Simulation summary

- monoclinic HfO2(-111) hydroxylated to 2.3 bridged and 2.3 terminal OH groups/nm², F atom (bonded to Ti, and to Hf of the surface; one of 2 alike) of intact adsorbed TiF4, coverage 0.76 per nm²: r²SCAN on r²SCAN+rVV10 geometries Bader charge of F (ground state) -0.70 e, Bader charge of F (with the core hole, counting its charge) 0.01 e, adsorbate's gain of Bader electrons with the core hole (which overstates the charge transfer) 0.23
- Co (cobalt) [P63/mmc], F at a vacancy trap site, ferromagnetic, F next to 9 Co: RPBE Bader charge of F -0.71 e, Bader volume of F 9.3 Å³, magnetic moment of F 0.12 μB, change in total magnetic moment from the perfect crystal -0.5 μB
- bare β-Si3N4(0001), F atom (bonded to C, and to Si of the surface) of intact adsorbed CHF3, coverage 0.67 per nm²: r²SCAN on r²SCAN+rVV10 geometries (remark: the surface is metastable, as it has a lower form; at best metastable, as a reacted form is lower) Bader charge of F (ground state) -0.71 e
- (0001) surface of AlN with three fluorine atoms for every four outermost aluminum atoms, surface F atom (bonded to Al, and to Ga of the adsorbate; 0.1 Å below the adsorbate-free surface's top heavy atom) beside intact adsorbed GaMe3, coverage 1.00 per nm²: r²SCAN on r²SCAN+rVV10 geometries (remark: the slab has an unscreened polarization field; at best metastable, as a reacted form is lower; a bond of the surface opens) Bader charge of F (ground state) -0.83 e, Bader charge of F (with the core hole, counting its charge) -0.05 e